First-principles data

r2SCAN+U predicts that La4NiCo3O12 (P-1) (at 300 K) has a lattice thermal conductivity (a) of 4.1 W/(m K), a lattice thermal conductivity (b) of 4.2 W/(m K) and a lattice thermal conductivity (c) of 3.0 W/(m K). DFT-r2SCAN predicts that Na2PtTeO6 (P-31c) (at 600 K) has a lattice thermal conductivity of 4.1 W/(m K), an isotopically pure lattice thermal conductivity of 4.1 W/(m K), a lattice thermal conductivity in 100 nm grains of 3.4 W/(m K), a lattice thermal diffusivity of 1.3 mm²/s, an isochoric heat capacity of 3.05 MJ/(m³ K) and a heat capacity weighted anharmonic linewidth percent of frequency of 2.7.